{"compound": "amorphous In-Ga-Zn oxide (In:Ga:Zn = 1:1:2)", "system": "H atom (neighbours Ga at 1.69 Å (which has 3 O), Zn at 1.85 Å (3 O), Zn at 1.92 Å (3 O); nearest O at 2.55 and 2.73 Å) at an O vacancy holding one H (charge 0; as H on metal; the missing O was bonded to 1 Ga and 3 Zn; nearest metals Zn at 1.8 Å, Ga at 1.8 Å, Zn at 2.9 Å, Zn at 3.4 Å and Zn at 3.4 Å)", "method": "r²SCAN", "remark": "a learned potential made the glass; this form is never the stable one in HSE06", "spin-up minus spin-down s-electron count in the atomic PAW sphere [electrons]": 0.001}
{"compound": "amorphous In-Ga-Zn-O (In:Ga:Zn = 1:4:1)", "system": "In atom (neighbours O at 2.03, 2.09, 2.10, 2.19 and 2.29 Å; nearest metal Zn at 3.12 Å; 4.39 Å from the defect) at an O vacancy (charge +1; the missing O was bonded to 3 Ga; nearest metals Ga at 1.8 Å, Ga at 2.4 Å, Ga at 2.8 Å, Ga at 2.9 Å and Ga at 3.1 Å)", "method": "r²SCAN", "remark": "a learned potential made the glass; this form is never the stable one in HSE06", "spin-up minus spin-down s-electron count in the atomic PAW sphere [electrons]": 0.002, "p contribution to the atom's net spin in its projector augmented-wave (PAW) sphere [electrons]": 0.002, "atomic d spin population ρd within the PAW radius [electrons]": 0.001}
{"compound": "amorphous InGaZnO4 of low density (5.53 g/cm³)", "system": "H atom (neighbours In at 2.23 Å (which has 5 O); nearest O at 1.76 and 2.51 Å; H at 2.27 Å) at an O vacancy holding two H (charge +1; as two H on metals; the missing O was bonded to 2 In, 1 Ga and 1 Zn; nearest metals Ga at 1.7 Å, Zn at 2.0 Å, In at 2.6 Å, In at 2.9 Å and Ga at 3.1 Å)", "method": "LAK on r2SCAN geometries", "remark": "a learned potential made the glass; the structure isn't a minimum in HSE06; this form is never the stable one in HSE06", "spin-up minus spin-down s-electron count in the atomic PAW sphere [electrons]": 0.235}
{"compound": "amorphous In-Ga-Zn-O (In:Ga:Zn = 1:2:1)", "system": "H atom (no metal; nearest O at 2.42 and 2.93 Å; H at 0.748 Å) at an O vacancy holding two H (charge +1; as H2; the missing O was bonded to 1 In, 1 Ga and 1 Zn; nearest metals Ga at 2.0 Å, Zn at 2.0 Å, In at 2.9 Å, Ga at 3.1 Å and Ga at 3.2 Å)", "method": "r²SCAN", "remark": "a learned potential made the glass; this form is never the stable one in HSE06", "spin-up minus spin-down s-electron count in the atomic PAW sphere [electrons]": 0.001}